First-principles data

Calculations on Pu2H2IBr3 (P3m1) with r²SCAN+rVV10 yield a mean Bader effective charge QB of Pu of 1.80 e, a mean Bader effective charge QB of H of -0.57 e, a mean Bader effective charge QB of I of -0.54 e and a mean Bader effective charge QB of Br of -0.64 e. With r²SCAN+U+rVV10 shifted to the HSE06 gap, we obtain for the zinc manganese bromide Zn2MnBr8 (C2/m) a refractive index (589 nm, 35° from c) of 0.68, a nb(589 nm) of 0.47 and a 589 nm refractive index along an indicatrix axis inclined at 34° to a of 2.15. With r²SCAN+rVV10 shifted to the HSE06 gap, we obtain for AcTlOBr2 (P4/nmm) a threshold energy for direct absorption of 1 per micrometer of 3.58 eV, a calculated absorption onset relative to the band gap of 0.82 eV, a threshold energy for direct absorption of 10 per micrometer of 3.91 eV, a direct absorption coefficient at 589 nm of 0.00 per μm and a theoretical maximum power conversion efficiency of a 0.5 μm thick solar cell from direct absorption of 1.0 %. Calculations on Cu2O(SO4) (Pnnm) with r2SCAN yield a compression modulus of 60 GPa. Calculations on intermetallic ZrTi5Co6 (Cmmm) with r2SCAN yield a saturation magnetic polarisation Js of 0.38 T and a degree of spin polarisation at the Fermi energy of 61 %. With r²SCAN+rVV10, we obtain for AuTeSe (P3m1) an energy width ΔE of the hyperbolic window of 0.00 eV and an average interband ε₂ between 800 and 2500 nm of 63. With HSE06, we obtain for Na2YbC2O6F (C2/c) a calculated minimum direct band gap of 4.14 eV. With r²SCAN+rVV10, we obtain for the strontium lanthanum copper antimonide SrLaCu2Sb2 (P-3m1) a reflectivity for light of wavelength 450 nm of 40 %, a reflectivity for light of wavelength 550 nm of 48 %, a reflectivity for light of wavelength 633 nm of 46 % and a reflectivity for light of wavelength 650 nm of 47 %. With r²SCAN+rVV10, we obtain for the francium magnesium telluride Fr2MgTe2 (Ibam) a shortest Mg–Te distance of 2.82 Å and a shortest Fr–Te distance of 3.92 Å. With HSE06, we obtain for cubic PbBaO3 a calculated band gap with SOC of 0.00 eV. With r²SCAN+U, we obtain for AgBiCo2F8 (Cmmm) a hole effective mass along the a axis of 1.9 m_e and a mh* along b of 15 m_e. Calculations on intermetallic ZrPd4Zn2Ga (P4/mmm) with r2SCAN yield an average interband ε₂ between 800 and 2500 nm of 27.